crystal  system  functional  net p spin on the atom (in its PAW sphere) [electrons]
AlN (aluminum nitride)  nearest-neighbor B_Al–V_N pair, charge 0, spin 1/2, about Cs symmetry, nucleus: N with 1 B at 1.62 Å and 3 Al at 1.91 to 1.94 Å, 1.62 Å from the atom with the most spin, mean of 2 alike  HSE06  0.011
monoclinic hafnium oxide  nearest-neighbor Sn_Hf–Y_Hf pair, charge +1, spin 1, about C1 symmetry, nucleus: O with 3 Hf at 2.03 to 2.16 Å, 2.76 Å from the atom with the most spin  HSE06  0.050